transition-state theory on ωB97M-V//r2SCAN+rVV10 gives MoO2Cl2 adsorbed on a full inhibitor layer of (dimethylamino)trimethylsilane (bound by SiMe3(NMe2) + H* → SiC3H9* + C2H7N; 3.4 per nm²), less one molecule per cell, on amorphous InGaZnO4 with 6.9 OH per nm² (1.16 nm² cell, gas at 10 Pa) (remark: not checked against measurements; one patch of a glass that a learned potential made; the slab has a lower form; with estimated vibrations) a common logarithm of the fraction of sites occupied by the intact molecule at equilibrium at 400 °C, disregarding reactions of -3.4.

r2SCAN+SOC + Boltzmann transport with a constant relaxation time predicts that YCI [C2/m] (r²SCAN geometry, b < a < c setting) (remark: the same calculation in r2SCAN missed its lab check on Hall coefficients for a constant mean free path; without dispersion, so weakly bound layers or chains may lie too far apart; so anisotropic that a polycrystal's value can lie far from the mean; numerically unsure, as it hardly conducts in one direction) has a direction-averaged ordinary low-field Hall coefficient RH at 295 K (negative for electrons) of 13.2 ×10⁻¹⁰ m³/C.

RPBE//PBE0-D3(BJ) predicts that the gas-phase reaction Mo(N(CH3)2)4 → Mo(N(CH3)2)3 + N(CH3)2 (remark: not checked against measurements) has a ΔH_298K of reaction of 231.3 kJ mol⁻¹.

r2SCAN+rVV10 gives a Cl atom (bonded to Al; accepting an H bond from O; one of 3 alike) of intact adsorbed AlCl3 on a-SiO2 (4.1 OH/nm²) (at a coverage of 0.69/nm²) (remark: one small patch, and a learned potential made the glass; the surface is metastable, as it has a lower form) a length of the Cl–Al bond of 2.12 Å, a length of the hydrogen bond accepted from oxygen, measured between H and the acceptor of 2.52 Å and a height h above the top non-H atom of the adsorbate-free slab of 2.5 Å.

r2SCAN+rVV10 gives octafluorocyclobutane adsorbed on amorphous Si3N4 with 4.3 NH2 and 4.3 NH per nm² (coverage 0.86 per nm², intact) (remark: one small patch, and a learned potential made the glass; the surface is metastable, as it has a lower form) an adsorbate charge state from Bader charge analysis (net charge, electron gain negative) of -0.06 e and a VL shift upon adsorption of 0.23 eV.

HSE06 on r2SCAN geometries gives a Zn atom (neighbours O at 1.88, 1.95 and 2.03 Å; nearest metal Zn at 2.69 Å; 1.72 Å from the defect) with the most spin in its sphere at an O vacancy (charge +1; the missing O was bonded to 4 Zn; nearest metals Zn at 1.7 Å, Zn at 2.0 Å, Zn at 2.4 Å, Zn at 2.5 Å and Zn at 3.4 Å) in indium zinc oxide (amorphous, 1 In per 3 Zn) (remark: not checked against measurements; a learned potential made the glass; the isotropic part lacks core polarization; this form is never the stable one in HSE06) an isotropic ⁶⁷Zn hyperfine coupling constant of 236 MHz, a ⁶⁷Zn hyperfine coupling Axx (smallest-magnitude principal value) of 224 MHz, a principal ⁶⁷Zn hyperfine coupling constant of intermediate magnitude of 227 MHz and a zinc-67 principal hyperfine parameter A of largest magnitude of 257 MHz.

PBEsol predicts that an adsorbed palladium cluster of 3 atoms on the clean Ti-terminated TiN(111) surface (lowest-energy isomer identified, without surface reaction) (remark: the same calculation in r2SCAN+rVV10 missed its lab check; includes a change of the slab's own moment; the program warned about an electronic state; the slab's magnetism may be an artefact) has an energy gain per atom on clustering of isolated adatoms (positive if clustering is favorable) of 0.15 eV and a dissociation energy for loss of one atom as an isolated adatom of 0.27 eV.

HSE06 predicts that the (In(Si)–Al(Si)) defect complex in diamond cubic silicon [Fd-3m] (charge -1, spin 1/2, about C3v symmetry, nucleus: Si with 3 Si at 2.34 to 2.35 Å and 1 Al at 2.39 Å, 2.39 Å from the atom with the most spin, mean of 3 alike) (remark: the isotropic part lacks core polarization) has an A_iso(²⁹Si) of -7.40 MHz and a ²⁹Si anisotropic HFCC A_aniso (A∥ = A_iso + 2A_aniso) of -2.29 MHz.

HSE06 on r2SCAN geometries gives a Ga atom (bonded to 4 O; 3.74 Å from the defect) at an O vacancy (charge +2; the missing O was bonded to 1 Ga and 3 Zn; nearest metals Zn at 2.1 Å, Zn at 2.2 Å, Zn at 2.3 Å, Ga at 2.4 Å and Zn at 3.5 Å) in gallium zinc oxide (amorphous, 1 Ga per 5 Zn) (remark: such values missed their lab check; a learned potential made the glass; includes a lasting rearrangement of the glass) a ⁷¹Ga quadrupolar coupling constant C_Q of 21.0 MHz.

rev-vdW-DF2 gives solid Ta(tBu-amd)2(NtBu)F (molecular crystal, space group P21/c, 4 formula units per primitive cell, an ordered model of a disordered crystal) a volumetric mass density of 1.436 g/cm^3 and a length of the unique-axis lattice vector of 10.117 Å.

harmonic transition-state theory on r2SCAN+rVV10//rev-vdW-DF2 gives the NH3 + F → NH2 + HF reaction with all species adsorbed on Ru(0001) (remark: the same calculation in rev-vdW-DF2 missed its lab check on barriers; a lower minimum lies just before the saddle) a 200 °C forward rate constant per site at unit coverages, log10(k/s⁻¹) of 3.8, a 300 °C forward rate constant per site at unit coverages, log10(k/s⁻¹) of 5.3 and a 400 °C forward rate constant per site at unit coverages, log10(k/s⁻¹) of 6.3.

a collision-limit estimate on ωB97M(2)//PBE0-D3(BJ) gives the gas-phase reaction BMe3(PMe3) → BMe3 + PMe3 (remark: not checked against measurements; at the collision or kT/h limit) an upper bound on log10(k∞/s⁻¹) at 400 °C of 13.1.

r²SCAN gives wurtzite-type GaN with beryllium substituted on 4.17% and titanium on 4.17% of the cation sites (cell and ions relaxed to zero stress, one Ga44Be2Ti2N48 SQS cell, single ferroelectric domain) (remark: the same calculation in r2SCAN+rVV10 missed its lab check) a piezoelectric modulus d33 of 2.5 pm/V, a piezoelectric modulus d31 of -1.2 pm/V, a piezoelectric modulus d15 of -2.5 pm/V and a d33,f (clamped film, along c) of 1.83 pm/V.

transition-state theory on PBEsol predicts that an Rh adatom at a close-packed step edge on Rh(100) (remark: the same calculation in r2SCAN+rVV10 missed its lab check on barriers) has a ledge-diffusion hop rate per path along the step bottom at 25 °C of 0.12 s⁻¹, a ledge-diffusion hop rate per path along the step bottom at 100 °C of 65 s⁻¹, a ledge-diffusion hop rate per path along the step bottom at 250 °C of 86000 s⁻¹ and a ledge-diffusion hop rate per path along the step bottom at 400 °C of 4.6e+06 s⁻¹.

PBEsol + Boltzmann transport predicts that AlB2-type niobium diboride [P6/mmm] (remark: the same calculation in r2SCAN missed its lab check) has a ρph along the a axis at 295 K of 8.45 micro-ohm cm, an electrical resistivity due to phonon scattering at 295 K, current along c of 8.21 micro-ohm cm and a direction-averaged phonon-limited resistivity at 295 K of 8.37 micro-ohm cm.

PBEsol + non-self-consistent spin-orbit coupling on rescaled r2SCAN geometries gives a substrate-free layer, 0.95 nm thick, parallel to the (111) plane of Ag (silver) [Fm-3m] (thickness 4 ML, temperature 300 K, current direction [1-21]) (remark: not checked against measurements) a Sharvin conductance per width GSh/W at a Fermi-level offset of -0.2 eV of 10.6 G₀/nm, a Sharvin conductance per width GSh/W at a Fermi-level offset of -0.1 eV of 10.8 G₀/nm, a Sharvin conductance per width GSh/W at a Fermi-level offset of +0.1 eV of 10.7 G₀/nm and a Sharvin conductance per width GSh/W at a Fermi-level offset of +0.2 eV of 10.8 G₀/nm.

HSE06-D3(BJ)//r2SCAN+rVV10 gives the reaction CH3* + H* → CH4(g) (recombinative desorption) at the two atoms of one dimer (Si-CH3 and Ge-H) on Cl-terminated Si(001)-2×1 (except at the reaction site) (slab area 2.36 nm² per cell) (remark: its k-points omit Γ, so the gap may be too wide; other bonds change too; the surface rearranged as it relaxed) a calculated E_gap (thin slab, incl. surface states, TS) of 2.00 eV, a calculated HOMO–LUMO gap of the thin slab after reaction (including surface states, any gaseous by-product removed) of 1.63 eV, a highest occupied orbital energy E_HOMO of the reacted slab (vacuum level at zero, any gaseous product desorbed) of -6.46 eV and an E_LUMO of the reacted slab vs. vacuum (any gas-phase product removed) of -4.83 eV.

ωB97M(2)//PBE0-D3(BJ) predicts that the gas-phase reaction HfCp2(OiPr)2 → HfCp2(OH)(OiPr) + propene (remark: not checked against measurements) has a ΔH‡_298K for a single step of 262.4 kJ mol⁻¹.

HSE06 gives F on N's site in BN [F-43m] (remark: a further charge may be stable) a highest thermodynamically stable charge state of 2 e and a lowest stable charge state of 0.00 e.

r2SCAN on r2SCAN+rVV10 geometries gives a C atom (bonded to 2 H and 2 F) of gaseous difluoromethane (CH2F2) (isolated molecular species) a Bader atomic charge q(C) in the electronic ground state of 1.19 e and a Q_Bader of C (final state, incl. core-hole charge) of 0.23 e.

PBE0-D3(BJ)/SMD//B3LYP-D4 with no outer waters predicts that the aqueous equilibrium [Cu(H2O)4]⁺ + CH2N5⁻ ⇌ [Cu(CH2N5)(H2O)] + 3 H2O (ligand, in any protonation state: 5-aminotetrazolate) (remark: the same calculation in ωB97M-V/SMD missed its lab check; the method's mean absolute error on like measurements is 8.8 log units) has a log10 of the stability constant at 25 °C of 11.6.

PBEsol predicts that perovskite-phase BaTiO3 with Sn occupying 2 of the Ti sites in 8 formula units (single SQS, relaxed to zero stress) (remark: not checked against measurements) has an energy with respect to 0.75 BaTiO3 + 0.25 BaSnO3 in their perovskite phases of -3.4 meV per formula unit.

optB88-vdW//rev-vdW-DF2 predicts that breakdown of C2H5 already adsorbed on Al/Ni-terminated NiAl(110) into CH3* and CH2* (remark: the same calculation in rev-vdW-DF2 missed its lab check) has a forward activation barrier from the adsorbed reactant of 1.53 eV.

scalar-relativistic LDA gives an isolated system of one neutral niobium atom and one neutral tungsten atom (lowest state identified, atoms colliding head-on, vs. initial relative kinetic energy) (remark: not checked against measurements; lacks spin-orbit coupling, which matters here) a distance of closest approach at 1 eV of 1.592 Å, a distance of closest approach at 3 eV of 1.558 Å, a distance of closest approach at 10 eV of 1.476 Å, a distance of closest approach at 30 eV of 1.342 Å and a distance of closest approach at 100 eV of 1.139 Å.

BEEF-vdW on rescaled rev-vdW-DF2 geometries gives C substituting for one Pd atom at a depth of 2.3 Å in Pd(111) (optimized geometry has C off its nominal site) (remark: the same calculation in rev-vdW-DF2 missed its lab check on pure metals) an energy cost of replacing one palladium atom by carbon, relative to gaseous CH4 less 2 H2 and to solid palladium of 2.38 eV and a ΔE_seg (this site minus the equivalent site at 4.5 Å depth) of -0.29 eV.

CCSD(T)//PBE0-D3(BJ) predicts that the gas-phase reaction SiH3Me → SiHMe + H2 has a ΔH_298K for the reaction of 234.8 kJ mol⁻¹.

r²SCAN gives a Ga atom (bonded to 5 O; 3.32 Å from the defect) at interstitial H (charge -1; as H on metal; nearest metals Ga at 1.5 Å, Ga at 3.0 Å, Ga at 3.1 Å, Ga at 3.1 Å and Ga at 3.2 Å) in amorphous Ga2O3 (remark: such values missed their lab check; a learned potential made the glass; usually not the lowest form at this charge) a ⁷¹Ga quadrupolar coupling constant C_Q of 14.5 MHz and an EFG asymmetry parameter η of 0.86.

B2GP-PLYP-D3(BJ)//ωB97X-D3(BJ) predicts that electron-impact ion-pair formation from gas-phase AlCl(NCO) giving Al(NCO)⁺ and Cl⁻ (remark: not checked against measurements) has a 0 K thermochemical limit for the reaction of 8.57 eV.

r²SCAN gives an O atom (of a hydroxyl; neighbours In at 2.20 Å (which has 5 O), In at 2.21 Å (6 O), In at 2.38 Å (6 O); H at 1.009 Å; 1.01 Å from the defect) at interstitial H (charge +1; as a hydroxyl; nearest metals In at 2.6 Å, In at 2.6 Å, In at 2.8 Å, In at 2.9 Å and In at 3.1 Å) in a-InGaZnO (In:Ga:Zn = 3:1:1) (remark: not checked against measurements; a learned potential made the glass; without the cell's charged background, about 0.2 eV higher per unit of positive charge; with the core hole its sign may differ) an O 1s BE shift (initial state only) vs. mean O BE of the defect-free film of 1.12 eV and an initial-state contribution to the O 1s binding energy shift, referenced to the same atom with no defect present of 1.51 eV.

CCSD(T)//ωB97X-D3(BJ) predicts that gaseous CF3SH (name: trifluoromethanethiol) (remark: not checked against measurements) has an adiabatic electron affinity (anion is a weakly bound complex of fragments) of 0.83 eV and a vertical electron detachment energy of the weakly bound anionic fragment complex of 2.56 eV.

a collision-limit estimate on ωB97M(2)//PBE0-D3(BJ) predicts that the gas-phase reaction Rh(allyl)(chd) → Rh(chd) + allyl (chd: 1,3-cyclohexadiene) (remark: not checked against measurements; a structure keeps a stray imaginary mode) has an upper bound on log10(k∞/s⁻¹) at 200 °C of -21.1, an upper bound on log10(k∞/s⁻¹) at 300 °C of -13.8 and an upper bound on log10(k∞/s⁻¹) at 400 °C of -8.8.

scalar-relativistic ωB97M-V predicts that an isolated system of one neutral boron atom and one neutral niobium atom (lowest state identified, spin-unrestricted SCF) (remark: unlike r2SCAN's) has an excess of α over β electrons at an interatomic distance of 0.7 Å of 2, an excess of α over β electrons at an interatomic distance of 0.8 Å of 2, an excess of α over β electrons at an interatomic distance of 0.9 Å of 2, an excess of α over β electrons at an interatomic distance of 1.2 Å of 0.00, an excess of α over β electrons at an interatomic distance of 1.3 Å of 0.00 and an excess of α over β electrons at an interatomic distance of 1.4 Å of 0.00.